Computed values

amorphous SiO2 with 4.1×10¹⁴ OH/cm², reaction O-H* + Ru(tmm)(CO)3 → O-Ru(CO)3(tmm·H)* (Ru(tmm)(CO)3 = tricarbonyl(trimethylenemethane)ruthenium) at a full inhibitor layer of HCOOH (bound by HCOOH + OH* → CHO2* + H2O; 4.1 per nm²), less one molecule per cell,, surface cell area 1.45 nm², p = 10 Pa | transition-state theory on optB88-vdW//r2SCAN+rVV10 (remark: not checked against measurements; one patch of a glass that a learned potential made; the product can fall back, so it assumes a further step that takes 1 s; the slab has a lower form; with estimated vibrations) | log10 of the net rate per site in s⁻¹, ignoring competing reactions (150 °C): -11.9 | log10 of the net rate per site in s⁻¹, ignoring competing reactions (250 °C): -12.4 | log10 of the net rate per site in s⁻¹, ignoring competing reactions (350 °C): -12.7
amorphous Al2O3 with 7.2×10¹⁴ OH/cm², reaction MoCl5 → MoCl4* + Cl* at a full inhibitor layer of aniline (bound by aniline + OH* → C6H6N* + H2O; 4.5 per nm²), surface cell area 1.11 nm², p = 10 Pa | transition-state theory on optB88-vdW//r2SCAN+rVV10 (remark: not checked against measurements; a structure isn't fully relaxed; from a constrained structure, not a true saddle; one patch of a glass that a learned potential made; the final products' energy is unknown; the slab has a lower form; with estimated vibrations) | log10 of the net rate per site in s⁻¹, ignoring competing reactions (250 °C): -34.3 | log10 of the net rate per site in s⁻¹, ignoring competing reactions (400 °C): -27.2 | log10 of the net rate per site in s⁻¹, ignoring competing reactions (550 °C): -22.7